According to HSE, a Sn_In center in AgIn3P2Se2 (P-4m2) (1d position, fractional coordinates 0, 0, 0.5) has a transition level ε(0/+1) measured from the VBM of 0.93 eV and a transition level ε(0/+1) measured down from the CBM of 0.01 eV.
At the r2SCAN with HSE06 band edges level, a N_O center in barium hafnium oxide (Ba2Hf3O8) (C2/m) (crystallographic site 4i, (x, y, z) = (0.09, 0, 0.4)) shows a N_unpaired (q = +3) of 0.00, a N_unpaired (q = +2) of 1, a N_unpaired (q = 0) of 1 and a N_unpaired (q = -1) of 0.00.
At the r2SCAN+rVV10 with HSE06 band edges level, Te on As's site in GeSi2As3 (C2/m) (site 4i at 0.04 0 0.33, in the growth that favours it most) (remark: further charges may be stable) shows an E_form (EF at midgap) of 0.64 eV.
According to DD-RSH-CAM, a N_S center in cesium praseodymium promethium sulfide (Cs3Pr2PmS6) (C2/m) (on the 8j site with fractional coordinates 0.23, 0.34, 0.69) (remark: 4f levels left out) has a transition level ε(+2/+3) measured from the VBM of 0.42 eV, a transition level ε(+2/+3) measured down from the CBM of 3.29 eV, a transition level ε(+1/+2) measured from the VBM of 1.71 eV, a transition level ε(+1/+2) measured down from the CBM of 1.99 eV, a transition level ε(−1/+1) measured from the VBM of 1.77 eV and a transition level ε(−1/+1) measured down from the CBM of 1.94 eV.
At the r²SCAN level, a neutral La vacancy in LaFe2AsN (Cmcm) (La-rich) shows an energy of formation of 3.70 eV.
At the r2SCAN with HSE06 band edges level, Sm on Pr's site in Pr2O2Te (I4/mmm) (remark: 4f levels left out) shows a transition level ε(0/+1) measured from the VBM of 0.03 eV and a transition level ε(0/+1) measured down from the CBM of 2.33 eV.
At the r²SCAN level, a v_Ba^0 center in Ba2Si (dibarium silicide) (Pnma) (Wyckoff position 4c at (0.02, 0.25, 0.17), Ba-rich limit) shows a defect formation energy without geometry optimisation of 2.67 eV and a net moment change of 0.0 μB.
At the r2SCAN+rVV10 with HSE06 band edges level, an Al_Hf center in hafnium titanium sulfide (Hf2TiS6) (C2/m) (Δμ at the growth limit of lowest defect ΔHf) shows an E_form (EF at midgap) of 0.74 eV.